Formula	Space group	System	Theory	Remark	Result	experimental value
Ta4Mo2C3	P3m1	-	HSE06	without LO-TO splitting	highest Γ-point phonon frequency 685 cm⁻¹	-
CoNi$_3$Si$_2$	P-6m2	-	optB88-vdW	-	DOS near E$_F$ (about ±0.2 eV) 0.620 states/eV per atom	-
LaNa$_2$S$_4$Y	I-4m2	-	r2SCAN	-	formation energy per atom -2.13 eV/atom	-
GeSe$_2$	I-42d	external pressure of 8 GPa	LDA	-	volume per atom 21.0 Å^3/atom	-
GaAlBP3	Cm	-	AFQMC	-	crystal binding energy relative to isolated atoms 4.295 eV/atom	-
BaBi$_4$CaSr$_2$Zn$_2$	Cm	-	B3PW91	-	calculated VBM–CBM gap 0.53 eV	-
C$_4$CrMo$_2$W	Cm	-	TM	doubtful: it includes the strain energy of another functional's geometry	energy per atom referenced to the Pmm2-ordered phase with 44% unlike pairs 3.010 meV atom⁻¹	-
CdTiTeO6	P-31c	-	r2SCAN	-	effective mass of electrons 0.77 m0	-
Pb$_4$Se$_7$Zn$_3$	R3m	external pressure of 1 GPa	PET-OMAD-S (machine-learned potential)	-	volume per atom 23.3 Å^3/atom	-
Mo5Ni	C2/m	-	r2SCAN+rVV10	-	DOS near E$_F$ (about ±0.2 eV) 0.791 states/eV per atom	-
AgBaGa$_2$Pb	Imm2	-	SevenNet-l3i5 (machine-learned potential)	without LO-TO splitting	highest Γ-point phonon frequency 175 cm⁻¹	-
GeMn$_2$Rh$_3$	P-3m1	external pressure of 6 GPa	PBEsol	-	DOS near E$_F$ (about ±0.2 eV) 0.315 states/eV per atom; spin polarisation of the electronic states near the Fermi level 50.83 %; largest on-site spin moment 3.575 μ_B; magnetocrystalline anisotropy energy (MAE, easy axis positive) 0.023 meV atom⁻¹; magnetocrystalline anisotropy constant K (K > 0 for an easy axis) 0.277 MJ/m³; atomic orbital magnetic moment (most magnetic element) 0.022 μ_B	-
Cd4SSe2Te	P4/mmm	-	LDA	-	DOS near E$_F$ (about ±0.2 eV) 0.300 states/eV per atom	-
Al$_2$CaS$_2$Se$_2$	P-4	-	r2SCAN	doubtful	hole effective mass (harmonic mean over directions) 1.202 m0	-
NaNbO$_6$W	P-42$_1$m	-	DD-RSH-CAM	-	calculated VBM–CBM gap 4.94 eV	-
Al$_4$Ge$_2$NiSc$_2$	I4/mmm	-	PET-OMat-S (machine-learned potential)	-	G$_{VRH}$ 52.14 GPa; VRH Young's modulus 131.2 GPa; single-crystal elastic constant C11 157.8 GPa; single-crystal elastic constant C12 51.08 GPa; single-crystal elastic constant C13 54.44 GPa; single-crystal elastic constant C33 181.8 GPa	-
Ca$_2$Co$_4$Si$_3$Ta	P-4m2	-	r2SCAN	-	volume per atom 15.3 Å^3/atom	-
BaSr$_2$Te$_4$Zn	P2/m	-	r2SCAN	-	volume per atom 36.8 Å^3/atom	-
FeSi	P6/mmm	-	LDA	-	net spin moment 0.52 Bohr magnetons per atom	FeSi (phase not stated): saturation moment per atom = 0.1 μB (5 K, disordered alloy, per Fe atom, magnetisation measurements)
Cu2RhI6	R-3	-	rVV10	-	incompressibility 27 GPa	-
NaGaTe2	P-4m2	on the lattice of AgGaTe2	B1WC	-	onset of the high-absorption region (α ≥ 10/μm) 2.697 eV; reflectance at 589 nm 22.52 %; index of refraction at 589 nm 2.785; k (589 nm) 0.226; index of refraction at 193 nm 2.528; k (193 nm) 2.036	-
C$_4$H$_6$	C2/m	biaxial ε$_∥$ = -1.5%, (001) plane	HSE06+D3(BJ)	-	effective mass of electrons 0.65 m0	-
CoGaNbRu	F-43m	with the lattice vectors of NbRuCoAl	AM05+SOC	-	net spin moment 0.25 Bohr magnetons per atom	-
C$_{14}$H$_{16}$Cu$_2$N$_8$S$_4$	P-1	external pressure of 0.5 GPa	PBEsol+DMFT	-	largest paramagnetic-state d-shell local moment at long times 0.107 μ_B; largest instantaneous d-shell magnetic moment 0.431 μ_B	-
Cs2TeAt6	I4/mmm	-	PBEsol	-	effective mass of electrons 0.13 m0	-
1T-NbS$_2$	-	external pressure of 1.5 GPa	PBEsol	-	DOS near E$_F$ (about ±0.2 eV) 0.593 states/eV per atom; mean Fermi speed 4.539 10⁵ m/s	-
C$_2$N$_4$Ti$_3$Zr$_3$	Pmm2	ε_[010] = +2.4%, uniaxial	HSE06	-	calculated VBM–CBM gap 0.00 eV	-
BiGeLiSe$_3$	P3m1	P3m1-type order, 50% pairs of dissimilar atoms	HSE06	-	ρ$_{calc}$ 6.091 g/cc; mean nearest-neighbour distance 2.734 Å; unit-cell parameter a 8.078 Å; cell length c 10.14 Å	-
Pt$_7$Si	Fm-3m	-	SCAN	-	DOS near E$_F$ (about ±0.2 eV) 0.954 states/eV per atom	-
Ba$_2$Cu$_3$O$_5$	Immm	-	r2SCAN	-	DOS near E$_F$ (about ±0.2 eV) 0.293 states/eV per atom	-
B$_2$Fe$_2$N$_3$Y$_3$	I4/mmm	FM ordering	PBEsol	-	volume per atom 11.8 Å^3/atom	-
Hf2ZrTiO8	P-42m	+1% biaxial strain in the (001) plane	r2SCAN	doubtful	hole effective mass (harmonic mean over directions) 2.657 m0	-